Simulation summary

When Hf-substituted anatase TiO2 (I41/amd) ([Hf] = 4.6×10²⁰ cm⁻³, 1.56% of Ti sites) (neutral dopant in a -42m configuration, repeated periodically, cell clamped at the dopant-free r2SCAN lattice) is calculated with r2SCAN meta-GGA (remark: not checked against measurements), the mean NN distance dNN of Hf is 2.036 Å, the shortest Hf nearest-neighbor distance is 2.011 Å, the largest distance from Hf to a nearest neighbor is 2.087 Å, the shift of Hf away from its nominal lattice site is 0.00 Å and the mean undoped-host bond length at the substitution site is 1.951 Å.